Simulation summary

Calculations on orthorhombic intermetallic Au2ZnAl2 (#59) with DFT-r2SCAN yield a Vzz at the Zn nucleus of 2.53 ×10²¹ V/m², an EFG asymmetry parameter η at the Zn site of 0.80, an absolute value of the nuclear quadrupole coupling constant of zinc of 7.48 MHz and a frequency of the uppermost Zn NQR line of 2.04 MHz.

Calculations on elpasolite cesium sodium lanthanum chloride (#225) with r2SCAN+rVV10 yield an average Bader charge of Cs of 0.89 e, an average Bader charge of Na of 0.88 e, an average Bader charge of La of 2.09 e and an average Bader charge of Cl of -0.79 e.

With DFT-r2SCAN, we obtain for monoclinic Sr2Pd6InSi (strontium palladium indium silicide) (#12) a colour parameter L* of 77, a CIELAB a* of -1, a b* value of -3 and a C* (CIELAB color) of 3.

With DFT-r2SCAN, we obtain for cubic TiW3N4 (titanium tungsten nitride) (#221) (remark: elastically unstable) an elastic stiffness C11 of 662 GPa, an elastic stiffness C12 of 212 GPa and an elastic stiffness C44 of -6.0 GPa.

With DFT-r2SCAN, we obtain for Rh4ZnAl3 (I4/mmm) a Re(ε) at 633 nm of 0.85 and a dielectric loss factor ε″ at 633 nm wavelength of 18.

Calculations on trigonal Ba3CeRe2N8 (barium cerium rhenium nitride) (#164) with DFT-r2SCAN yield a conduction-band effective mass of 34.00 m₀.

With r2SCAN+rVV10, we obtain for Sn4Bi2P (R-3m) a total DOS at the Fermi energy calculated with SOC of 0.33 per eV per atom.

Calculations on monoclinic intermetallic La3RhAl (#12) with DFT-r2SCAN yield a bulk modulus K of 43 GPa.

With DFT-HSE06, we obtain for tetragonal MgMnUO6 (magnesium manganese uranium oxide) (#102) a max. abs. magnetic moment per Mn atom (within atomic spheres) of 2.65 Bohr magnetons.

Calculations on monoclinic C14H12CoF2O6 (#14) with r2SCAN+rVV10 yield a bandgap pressure coefficient αP of -45.2 meV/GPa, a calculated V(dE_g/dV) of 0.73 eV, a calculated logarithmic volume derivative of the minimum direct bandgap of 0.73 eV, a logarithmic derivative of the magnetic moment with respect to volume of -0.01 and a bulk modulus −V(∂P/∂V) of 16.2 GPa.

With r2SCAN with spin–orbit coupling, we obtain for orthorhombic RbLuMnTe3 (rubidium lutetium manganese telluride) (#63) a magnetic anisotropy constant K of 0.17 MJ/m³ and an E_MAE of 0.21 meV per magnetic atom.

With DFT-r2SCAN, we obtain for TaRh2Ir (P4/mmm) a 5d-projected local density of states at the Fermi level per eV per tantalum atom of 0.15, a 4d-projected local density of states at the Fermi level per eV per rhodium atom of 0.41 and a 5d-projected local density of states at the Fermi level per eV per iridium atom of 0.42.

Calculations on orthorhombic CaMg14TiO16 (calcium magnesium titanium oxide) (#47) with DFT-r2SCAN yield a ⟨μ_spin(Ti)⟩ including induced moments of 1.95 Bohr magnetons.

With DFT-r2SCAN, we obtain for tetragonal intermetallic Ti2Ru3Sn (#123) (remark: metallic, and in good metals electrons carry most of the heat) a bulk/shear modulus ratio of 1.97, a P-wave velocity VP of 6.27 km/s, a shear sound velocity of 3.45 km/s, an average sound speed v_avg of 3.84 km/s, a θ_Debye of 463 K and a κph,min of 1.2 W/m-K.

With DFT-r2SCAN, we obtain for trigonal LiSrInF6 (lithium strontium indium fluoride) (#149) an average Bader charge of Li of 0.92 e, an average Bader charge of Sr of 1.75 e, an average Bader charge of In of 2.18 e and an average Bader charge of F of -0.81 e.

Calculations on VTeSe4 (P-1) with r2SCAN+rVV10 yield an absolute local spin moment on V including SOC of 0.90 Bohr magnetons.